formula & symmetry & case & method & remark & result \\
\hline
amorphous Ta₂O₅ with 4.7 OH per 100 Å² of surface & - & reaction C4H12NSi* + H2 → C4H13NSi + H* at a full inhibitor layer of bis(dimethylamino)dimethylsilane (bound by SiMe2(NMe2)2 + H* → SiC4H12N* + C2H7N; 3.1 per nm²), 1.27 nm² surface unit cell, gas-phase pressure of 10 Pa & transition-state theory on optB88-vdW//r2SCAN+rVV10 & r2SCAN+rVV10 missed its lab check on layers' densities and losses; from a constrained structure, not a true saddle; one patch of a glass that a learned potential made; the slab has a lower form; with estimated vibrations & log10 of the rate constant of the reaction from the adsorbed state in s⁻¹ (250 °C) -14.7 \\
ZrO₂:(Al,W) in the polar Pca2₁ phase, on 6.25% and 3.12% of cation sites respectively & - & fully relaxed, single Zr₂₉Al₂WO₆₄ SQS & DFT (PBEsol) & not checked against measurements & mean optical permittivity 5.45 \\
Hf₀.₅Zr₀.₅O₂:Ce (Pca2₁, Ce on 12.5% of cation sites) & - & (111)-oriented film, ε = +2% (biaxial), one Hf₁₄Zr₁₄Ce₄O₆₄ special quasirandom structure, monodomain, x1 along the long cell axis, x3 along P referenced to fluorite & r2SCAN meta-GGA & not checked against measurements & piezoelectric constant d33,f of a clamped film (along its normal) -1.86 pm/V \\
the reaction SiHF* → SiF* + H* on Ni/Si-terminated NiSi(111) & - & - & RPBE//rev-vdW-DF2 & not checked against measurements & reaction energy (each species adsorbed separately) -0.73 eV \\
the gas-phase reaction Al(MeCp)Cl2 → AlHCl2 + cyclo[C(CH2)CHCHCHCH] & - & - & r2SCAN+rVV10//PBE0-D3(BJ) & not checked against measurements & reaction enthalpy at 298 K 214.7 kJ/mol \\
amorphous InGaZnO_x (In/Ga/Zn molar ratio 1/1/4) & - & In atom (neighbours O at 2.08, 2.13, 2.13, 2.20 and 2.21 Å; nearest metal Zn at 3.03 Å; 3.76 Å from the defect) at interstitial H (charge 0; as H on metal; nearest metals Zn at 1.7 Å, Zn at 1.7 Å, Zn at 3.3 Å, Ga at 3.4 Å and In at 3.5 Å) & r2SCAN meta-GGA & a learned potential made the glass; the structure isn't a minimum in HSE06; this form is never the stable one in HSE06 & net s spin on the atom (in its PAW sphere) -0.002 electrons; net p spin on the atom (in its PAW sphere) -0.002 electrons; net d spin on the atom (in its PAW sphere) 0.001 electrons \\
alpha-Ti & P6₃/mmc, #194 & Zr on a lattice site & DFT (PBEsol) & this method missed its lab check & isotropic principal value of the elastic dipole (positive if it expands the crystal) 4.3 eV \\
CH₃NH₂* → CH₃NH* + H* on C49 TiSi₂(021) (Si-terminated, a < c < b setting) & - & - & harmonic transition-state theory on optB88-vdW//rev-vdW-DF2 & the same calculation in rev-vdW-DF2 missed its lab check on barriers & log10 of the forward rate constant in s⁻¹ (200 °C) 7.0; log10 of the forward rate constant in s⁻¹ (300 °C) 7.9; log10 of the forward rate constant in s⁻¹ (400 °C) 8.5; log10 of the backward rate constant in s⁻¹ (300 °C, per site at unit coverages) -0.5; log10 of the reaction probability per collision from the gas (300 °C) -0.5 \\